With DFT-PBE, we obtain for ordered Ga₀.₅Al₀.₅Sb (Cm) a hole conductivity effective mass (directional harmonic mean) of 0.098 m_e.
With DFT-PBEsol, we obtain for Zr3SiO8 (P2/m) (at 10 GPa) a hole conductivity effective mass (directional harmonic mean) of 2.243 m_e.
Calculations on wurtzite GaN (P63mc) (-1.5% biaxial strain in the (0001) plane) with DFT (r2SCAN) yield a strain energy of 7.947 meV/atom and a mean in-plane stress σ∥ (positive = tensile) of -7.268 GPa.
Calculations on Co2 Ni2 Si5 Ti3 (Pmm2) with WC yield a density of electronic states g(E) within roughly 0.4 eV on either side of the Fermi level of 0.396 states/eV per atom.